Simulation summary

Crystal & Space group & Case & Functional & Remark & Result \\
\hline
H atom loss from gaseous CH2 to form CH & - & - & r2SCAN-D4//ωB97X-D3(BJ) & not checked against measurements & bond dissociation energy at 0 K 4.69 eV \\
amorphous In-Ga-Zn oxide (In:Ga:Zn = 1:4:1) & - & O atom (bonded to 1 In and 3 Ga at 1.87 to 2.62 Å), defect-free, quenched sample 2 & r²SCAN & such values missed their lab check; a learned potential made the glass & quadrupole coupling C_Q of ¹⁷O 4.25 MHz; field-gradient asymmetry η 0.32 \\
[MoOF5]− in water & - & six-coordinate octahedral, total spin 0 & B3LYP-D4/C-PCM with 12 explicit outer waters & - & mean bond length from Mo to F 1.917 Å; mean bond length from Mo to oxo 1.672 Å; number of hydrogen bonds donated to the outer waters 0.00; number of hydrogen bonds accepted from the outer waters 3 \\
AlNi & Pm-3m, no. 221 & step running parallel to [011] on Al-terminated (100) terraces, unreconstructed, one layer high, from the vicinal (3 -1 1) surface with terraces 6.1 Å wide, second lowest-energy edge termination in PBEsol at midway chemical potentials, whose least coordinated atom is Al with 6 neighbours, stoichiometric & LDA on rescaled PBEsol geometries & rough, as it depends on the slab's thickness; such dipoles came out smaller than the few measured ones & step dipole moment per period (positive if it lowers the work function) 0.061 D \\
InGaZnO4 (amorphous) & - & Ga atom (neighbours O at 1.82, 1.86 and 1.90 Å; H at 1.60 Å; nearest metal In at 3.17 Å; 1.6 Å from the defect) at an O vacancy holding one H (charge 0; as H on metal; the missing O was bonded to 1 In, 1 Ga and 1 Zn; nearest metals Ga at 1.8 Å, In at 2.0 Å, Zn at 2.5 Å, Zn at 2.8 Å and Ga at 3.6 Å) & LAK on r2SCAN geometries & a learned potential made the glass; it may ionize in a larger cell; this form is never the stable one in HSE06 & net s spin on the atom (in its PAW sphere) -0.006 electrons; net p spin on the atom (in its PAW sphere) 0.000 electrons; net d spin on the atom (in its PAW sphere) 0.011 electrons \\
wurtzite-structure AlN with 41.7% of its cation sites occupied by Sc & - & (0001) film, εxx = εyy = +1%, single SQS cell (Al28Sc20N48) & r2SCAN+rVV10 & this method missed its lab check; functionals disagree widely & electromechanical coupling kt² 36.9 % \\
Na on In's site in free-standing monolayer InSe & - & - & r2SCAN+rVV10 + SOC & such values missed their lab check & transition level above valence band (-1/-2) 2.04 eV; transition level below conduction band (-1/-2) 0.00 eV; transition level relative to the vacuum level (-1/-2) -4.20 eV \\
amorphous SiCN:H dielectric whose H atomic fraction is 39% (represented by Si36N22C28H54) & - & one He atom, most favorable site in one cell, center to nearest glass atom 2.68 Å before insertion, shortest contact after insertion 2.68 Å for He–H, no thermal motion & r2SCAN+rVV10 & the glass is a bond-switching model & Bader charge of He -0.01 e; largest displacement of an atom of the glass 0.01 Å; strain energy of the glass 0.00 eV \\
alpha-Al2O3 & R-3c, no. 167 & P(Al) defect, +2 charge state, excluding phonon scattering by free carriers, isotropic average & PBEsol (partly with r2SCAN force constants) + T-matrix and Boltzmann transport & the same calculation in r2SCAN missed its lab check on dopants that give free carriers; the defect's scattering is probably a little low & lattice thermal conductivity at 300 K (1e17 defects/cm³) 36.5 W/(m K); lattice thermal conductivity at 300 K (1e18 defects/cm³) 36.4 W/(m K); lattice thermal conductivity at 300 K (1e19 defects/cm³) 36.0 W/(m K); lattice thermal conductivity at 300 K (1e20 defects/cm³) 32.7 W/(m K); lattice thermal conductivity at 300 K (1e21 defects/cm³) 22.7 W/(m K) \\
amorphous In-Ga-Zn oxide (In:Ga:Zn = 2:3:1) & - & O atom (bonded to 2 In and 1 Ga; 3.59 Å from the defect) at an O vacancy holding two H (charge +2; as one H on metal and a hydroxyl; the missing O was bonded to 2 In, 1 Ga and 1 Zn; nearest metals Ga at 1.8 Å, In at 2.2 Å, Zn at 2.5 Å, In at 2.5 Å and In at 3.6 Å) & r²SCAN & not checked against measurements; a learned potential made the glass; without the cell's charged background, about 0.2 eV higher per unit of positive charge; with the core hole its sign may differ & initial-state O 1s binding-energy shift (relative to its element's mean in the defect-free film) 0.24 eV; initial-state O 1s binding-energy shift (relative to the same atom without the defect) 0.18 eV \\
the gas-phase reaction W(vinyl)Cl5 → WCl5 + vinyl & - & - & ωB97M(2)//PBE0-D3(BJ) & not checked against measurements; spin-orbit coupling is treated only roughly & bond dissociation enthalpy at 298 K 141.0 kJ/mol \\
homogeneous gas reaction in which Ga(CH3)3 and SiH2Cl2 swap ligands to yield Ga(CH3)2Cl and SiH2ClCH3 & - & - & ωB97X-D3(BJ) & - & reaction entropy at 298 K and 1 bar 4.4 J/(mol K); zero-point contribution to the reaction enthalpy 3.4 kJ/mol \\
P42/nmc tetragonal ZrO2 containing 6.25% cerium on the metal sites & - & lattice-matched to the polar phase's (001) plane under 0% biaxial strain, own minimum-energy orientation, cation disorder from a single Zr30Ce2O64 SQS & r2SCAN+rVV10 & - & density 6.113 g/cm³; effective polar phonon frequency 202 cm-1 \\
bare Cu(111) surface & - & ordered monolayer of the thiol C11H24OS (R-SH → RS* + ½ H2, R = 11-hydroxyundecyl), grafting density 4.55 molecules/nm², 1 per simulation cell & r2SCAN+rVV10 on rev-vdW-DF2 geometries & not checked against measurements; without the metal adatoms that real thiolates bind & reaction energy per molecule (from the uncoated surface and the gas, negative if favourable) -2.28 eV \\
amorphous Si2N2O terminated with 1.7 NH2, 3.4 OH and 3.4 NH groups per nm² & - & etch step (*NH)2(*O)SiF + HF(g) + H2O(g) → (*NH)2SiF2 + *OH + H2O(g) (HF breaking the Si-O back bond, with H2O as the proton's relay), site: Si, initial bonds (Å): F 1.59, O 1.64, N 1.69, N 1.71, bond broken: 1.64 Å, cell area: 1.18 nm² & r2SCAN+rVV10 & this method missed its lab check on barriers; a lower path may exist; its edge-sharing tetrahedra may be unusually reactive; one patch of a glass that a learned potential made; one site of one small amorphous model; the surface is metastable, as it has a lower form & activation barrier (from the adsorbed state) 1.88 eV; transition-state energy (relative to the separated reactants) 0.58 eV; reverse barrier (from the adsorbed products) 2.02 eV \\
amorphous phase of HfO2 & - & reaction Hf-O + NH3 → Hf-NH2 + H-O of one molecule with one Hf-O bond, at one representative 2.2 Å Hf–O bond, attacked Hf coordinated by 6 O, leaving O by 4 Hf at 99°, 102° and 105° to that bond & transition-state theory on r2SCAN+rVV10 & not checked against measurements; a learned potential made the glass; other bonds change too; may be several orders of magnitude too high; the search is unsure in glasses with a metal; includes the molecule's move from another atom, where it may react more easily; the attacked bond doesn't fully break; no tunnelling or back reaction & log10 of the rate constant in s⁻¹ (once the molecule is beside the bond, 25 °C) -36.9 \\